formula & space group & system & method & result \\
\hline
YHfCo4 & F-43m & La substituting for Y, 1 in 4 & MS0 & near-Fermi-level density of states (DOS, window half-width ≈ 0.4 eV) 0.590 states/eV per atom; spin polarisation in the vicinity of the Fermi level 1.79 %; total spin magnetic moment of the cell 13.11 Bohr magnetons; highest spin magnetic moment among all atomic sites 1.053 Bohr magnetons \\
Co2HfSi2 & I4/mmm & gallium dopant on a cobalt site, 1 out of 10 & r2SCAN+rVV10 & near-Fermi-level density of states (DOS, window half-width ≈ 0.4 eV) 0.493 states/eV per atom \\
dititanium carbide & I4_1/amd & gallium dopant on a titanium site, 1 out of 16 & AM05 & near-Fermi-level density of states (DOS, window half-width ≈ 0.4 eV) 0.561 states/eV per atom \\
Al5Ti4 & I4/mmm & neutral helium interstitial, 27-site supercell & GGA-PBEsol & near-Fermi-level density of states (DOS, window half-width ≈ 0.4 eV) 0.683 states/eV per atom \\